DFT results

orthorhombic GeS₂ (Fdd2), -1.6% uniaxial strain along [010]
functional: r2SCAN-L
computed energy band gap: 2.6 eV
experiment: unstrained GeS2 (amorphous, glass): optical gap = 3.2 eV (approximate)